DFT results

Formula & Symmetry & Case & Method & Result \\
\hline
antiperovskite Ca$_{3}$SnO & - & (110) plane strained biaxially by +0.75% & DFT-HSE06 & density ρ 3.717 g/cc; average nearest-neighbour interatomic distance 2.619 angstrom; shortest center-to-vertex distance in the Sn coordination polyhedron 3.405 angstrom; first-shell Sn bond distance (max.) 3.439 angstrom; perpendicular strain ε$_{⊥}$ along the (110) normal -0.264 % \\
HfSiCSn & P3m1 & - & DFT-r2SCAN & density ρ 7.463 g/cc; average nearest-neighbour interatomic distance 2.131 angstrom; unit-cell edge length a 3.333 angstrom; lattice parameter c 7.799 angstrom; avg. NN distance at the Hf site (4 neighbors) 2.854 angstrom \\
RbCdInF$_{6}$ & P312 & - & DFT-r2SCAN & density ρ 4.100 g/cc; average nearest-neighbour interatomic distance 2.187 angstrom; unit-cell edge length a 5.837 angstrom; avg. NN distance at the F site (2 neighbors) 2.163 angstrom \\
BaPdSnSi$_{2}$ & I4mm & - & DFT-r2SCAN & density ρ 6.173 g/cc; average nearest-neighbour interatomic distance 2.738 angstrom; unit-cell edge length a 4.615 angstrom; lattice parameter c 10.57 angstrom; avg. NN distance at the Sn site (5 neighbors) 2.792 angstrom \\